tetragonal Rh₃CoAl₄ (P4/mmm), lead replacing aluminum (8-fold site), on 1 of 16 sublattice sites by GGA-PBEsol -> unit-cell parameter a 2.961 Å, unit-cell edge length c 11.89 Å, average nearest-neighbor distance at the 8-coordinate dopant site 2.663 Å, change in cell volume per atom 2.755 %